compound & symmetry & functional & remark & result \\
\hline
CuAl4O8H3 & R-3m & r2SCAN & - & formation enthalpy -2.4 eV atom⁻¹ \\
BeCo2N2 & Pm & r2SCAN & - & frequency of the highest optical mode at q = 0 neglecting LO–TO splitting 951 cm⁻¹; minimum optical vibrational frequency 197 cm⁻¹; RMS phonon frequency 477 cm⁻¹ \\
(1 1 0) tetragonal Re₂IrAl₃Ge₂ surface & No. 99 & r2SCAN & - & electron work function 4.7 eV \\
orthorhombic BaMn₂VO₄(AsO₄) & No. 73 & r2SCAN+U & - & formation enthalpy -2.3 eV atom⁻¹ \\
CuZnAsO4 & Pnma & r2SCAN+U & - & volumetric mass density 5.77 g/cm³ \\
tetragonal DyAgSe₂ & No. 109 & HSE06 with spin-orbit coupling where it matters, over all directions & without spin-orbit coupling & electron effective mass 0.22 m_e \\
WMo3Se2S6 & P3m1 & HSE06+D3 & - & theoretical minimum vertical gap between the valence and conduction bands 1.27 eV; bandgap calculated with spin–orbit coupling (SOC) 1.02 eV; volumetric mass density 6.62 g/cm³; E_hull (compound itself excluded from the hull) 27 meV/atom \\
wurtzite magnesium oxide & - & r2SCAN, an upper bound & - & ferroelectric double-well depth -52.0 meV/atom; barrier height ΔE for switching the polarization from +P to −P 56.3 meV/atom \\